Simulation summary

Pd$_{4}$S (tetrapalladium sulfide) [P$\bar{4}$2$_{1}$c, No. 114], +2.4% uniaxial strain along [100] by PET-OMat-S (machine-learned potential) => energy relative to the unstrained cell 3.247 meV/atom, uniaxial stress, positive in tension 2.866 GPa
zinc-blende ZnO, +1.5% uniaxial strain along [001] by PBEsol+D3 => energy relative to the unstrained cell 0.378 meV/atom, uniaxial stress, positive in tension 0.692 GPa
CuNbO$_{3}$ [C2/m, No. 12], -1% biaxial strain in the (001) plane by GGA-PBEsol => energy relative to the unstrained cell 0.707 meV/atom, mean in-plane stress, positive in tension -0.823 GPa
Cd$_{3}$SnSe$_{4}$ [I$\bar{4}$2m, No. 121], -2% uniaxial strain along [100] by r²SCAN => energy relative to the unstrained cell 0.590 meV/atom, uniaxial stress, positive in tension -0.291 GPa